* lanthanum iridium arsenide LaIrAs in #109, ε_[100] = -3%, uniaxial: GGA-PBEsol E_strain 4.497 meV/atom, tension-positive uniaxial stress -2.269 GPa
* Ba3As2Sb in #189, (10-10) biaxial strain, ε = -1.2%: GGA-PBEsol E_strain 1.743 meV/atom, mean in-plane stress σ∥ (positive = tensile) -0.596 GPa
* Mg2Pb5Se2Te5 in #160, +1.5% biaxial strain in (0001), no Poisson relaxation: GFN1-xTB (tight binding) E_strain 5.731 meV/atom, mean in-plane stress σ∥ (positive = tensile) 2.243 GPa
* Ge2Ga2Te5 in #164, (0001) biaxial strain, ε = -0.5%: r2SCAN+rVV10 (remark: doubtful) E_strain 0.541 meV/atom
* ZrB12 (zirconium dodecaboride) in #225, (111) biaxial strain, ε = +1.2%: CHGNet 0.3.0 (machine-learned potential) E_strain 2.417 meV/atom, mean in-plane stress σ∥ (positive = tensile) 3.618 GPa
* Rb3CoH6 in Fm-3m, +2.4% biaxial strain in the (111) plane, other dimensions held: SevenNet-l3i5 (machine-learned potential) E_strain 3.662 meV/atom, mean in-plane stress σ∥ (positive = tensile) 1.361 GPa
* orthorhombic LaInO3 in Pnma, +2.4% biaxial strain in the (001) plane, other dimensions held: GGA-PBEsol E_strain 15.21 meV/atom, mean in-plane stress σ∥ (positive = tensile) 7.237 GPa
* iridium indium boride Ir2InB in #63, ε_[010] = -0.5%, uniaxial: GGA-PBEsol E_strain 0.283 meV/atom, tension-positive uniaxial stress -1.300 GPa
* Cd2Zn3STe4 in R3m, +6.75% shear strain between [1-100] and [11-20]: GGA-PBEsol E_strain 7.554 meV/atom, shear stress component 1.227 GPa
* BaMn2Ge2 in I4/mmm, -2% biaxial strain in the (001) plane: SevenNet-l3i5 (machine-learned potential) E_strain 4.981 meV/atom, mean in-plane stress σ∥ (positive = tensile) -1.959 GPa
* copper gallium iron oxide Cu2GaFeO4 in #187, +2.25% [1-100]/[0001] shear strain: GGA-PBEsol (remark: doubtful) E_strain 0.550 meV/atom, shear stress component 0.762 GPa
* scandium indium nitride Sc3In2N5 in #71, (100) biaxial strain, ε = -1.5%: PET-MAD-S 1.6 (machine-learned potential) E_strain 7.370 meV/atom, mean in-plane stress σ∥ (positive = tensile) -6.822 GPa
* Ca4Sb2S in #122, (001) biaxial strain, ε = -0.5%: SevenNet-0 (machine-learned potential) E_strain 0.353 meV/atom, mean in-plane stress σ∥ (positive = tensile) -0.397 GPa
* tetragonal rutile stannic oxide, +2.25% [110]/[001] shear strain: PET-OMat-S (machine-learned potential) E_strain 1.736 meV/atom, shear stress component 1.938 GPa
* SbS in #164, (0001) biaxial strain, ε = +0.5%: PBEsol+D3 (remark: doubtful: it relaxed to a cell whose proportions differ from the given one's by over 8%) E_strain 0.368 meV/atom, mean in-plane stress σ∥ (positive = tensile) 0.468 GPa
* ZnSnSCl2 in Cmcm, +1.6% uniaxial strain along [001]: r2SCAN+rVV10 E_strain 0.530 meV/atom, tension-positive uniaxial stress 0.547 GPa